Simulation summary

H in an interstitial position (Hᵢ) in CaFe2O4-type O₄Sc₂Sr was studied in HSE06, where its charge-state transition level (1+/1-) referenced to the VBM equals 4.09 eV and its charge-state transition level (1+/1-) under the CBM equals 1.07 eV. A neutral Al vacancy in AlTi7N8 in Fm-3m (Al-rich) was studied in r2SCAN, where its formation energy without structural relaxation equals 2.76 eV and its net magnetic moment change Δμ equals 0.0 μB.